Computed values

adsorbed Al(C₂H₅)₃F on Al/Ru-terminated RuAl(110) / rev-vdW-DF2 (remark: a bond is so stretched that an adsorbate may be little more than its pieces; some starts fell apart, so it may be short-lived) / longest Al-C bond length within the adsorbate: 2.45 Å / Al-F bond length within the adsorbate: 1.71 Å